Formula & Space group & Theory & Remark & Result \\
\hline
Na$_3$Au$_3$As$_2$ & R$\bar{3}$m, No. 166 & HSE06 & - & calculated band-gap energy 0.12 eV \\
YMgRh$_4$ & P6$_3$mc, No. 186 & anisotropic Eliashberg theory in r2SCAN & - & anisotropic Eliashberg T$_c$ (r2SCAN) 0.0 K \\
CsTh$_3$S$_4$ & R$\bar{3}$m, No. 166 & r²SCAN & - & net magnetic moment μ 0.00 Bohr magnetons per atom \\
Ru$_{2}$TbCP & Cmcm & r²SCAN & 4f moments left out & net magnetic moment μ 0.00 Bohr magnetons per atom \\